With LDA, we obtain for a neutral v_O center (site 4 of 6) in Mg3CdSn2O6 (Pm, no. 6) (24-atom cell) a net spin moment of the cell of 0.000 μB and a largest spin moment on one atom of 0.000 μB.
With r2SCAN, we obtain for a neutral v_Ba center (site 2 of 2) in Ba6PtS5 (C2/m, no. 12) (36-atom cell) a net spin moment of the cell of 2 μB and a largest spin moment on one atom of 0.620 μB.
Calculations on Fe substituting for Ga (6-fold site) in β-Ga2O3 (C2/m) (1 in 16) with PBEsol yield a net spin moment of the cell of 5 μB and a largest spin moment on one atom of 3.877 μB.
Calculations on a neutral v_Cs center in CsHF (C2/m, no. 12) (24-atom cell) with PBEsol yield a net spin moment of the cell of 1 μB and a largest spin moment on one atom of 0.080 μB.
With PBEsol, we obtain for a neutral Cu_i center in YSO (Cmce, no. 64) (36-atom cell) (remark: doubtful: it relaxed to a cell whose proportions differ from the given one's by over 8%) a net spin moment of the cell of 0.333 μB and a largest spin moment on one atom of 0.083 μB.
With vdW-DF2, we obtain for a Sb_Se center in LiH2SeI (Pmma, no. 51) (1 in 8) a net spin moment of the cell of 1 μB and a largest spin moment on one atom of 0.319 μB.
With mTASK, we obtain for an In_Zn center in SrZnCl4 (C2/c, no. 15) (1 in 4) a net spin moment of the cell of 1 μB and a largest spin moment on one atom of 0.454 μB.
Calculations on a Sb_Ti center in Ba2ZrTiO6 (P4mm, no. 99) (1 in 4) with r2SCAN+rVV10 yield a net spin moment of the cell of 0.999 μB and a largest spin moment on one atom of 0.462 μB.
Calculations on a neutral Zn_Se center (next to 4 Zn) in Hg2Zn2Se3Te (P-4m2, no. 115) (32-atom cell) with PBEsol (remark: doubtful: the moment doesn't fit the electron count, so bands are partly filled on this k-mesh) yield a net spin moment of the cell of 0.867 μB and a largest spin moment on one atom of 0.099 μB.
Calculations on a neutral Sn vacancy in SrMnSn (P4/nmm) (24-atom cell) with r2SCANh (remark: doubtful) yield a net spin moment of the cell of 0.000 μB.
Calculations on a Sb_Ca center in cubic pyrochlore Ca2Ta2O7 (1 in 8) with r2SCAN+rVV10 yield a net spin moment of the cell of 1 μB and a largest spin moment on one atom of 0.095 μB.
With SCAN+rVV10, we obtain for a Pt_W center in ReO3-type WO3 (25% Pt) a net spin moment of the cell of 2 μB and a largest spin moment on one atom of 0.555 μB.
With r2SCAN, we obtain for Cu substituting for Al (6-fold site) in sillimanite (Al2SiO5) (Pnma) (1 in 8) a net spin moment of the cell of 2 μB and a largest spin moment on one atom of 1.104 μB.
With r2SCAN, we obtain for a Pb_V center in HfV2O7 (Pa-3, no. 205) (1 in 8) a net spin moment of the cell of 1 μB and a largest spin moment on one atom of 0.091 μB.
Calculations on a neutral Cr interstitial in TlCrOsO6 (P312) (27-atom cell) with PBEsol+SOC (remark: doubtful: the moment doesn't fit the electron count, so bands are partly filled on this k-mesh) yield a net spin moment of the cell of 8.878 μB, a largest spin moment on one atom of 2.593 μB and a largest orbital moment on one atom, in size of 0.083 μB.
With rVV10, we obtain for a neutral Se_Ga center (site 4 of 4) in Ga2TeSe (P-1, no. 2) (32-atom cell) a net spin moment of the cell of 1 μB and a largest spin moment on one atom of 0.301 μB.